Calculated properties

At the DFT-r2SCAN level, Co13Zn3 [Amm2, #38] shows a volume of 11 Å³ per atom.
According to DFT-r2SCAN, IrPt8V2 [C2/m, #12] has a volume of 15 Å³ per atom.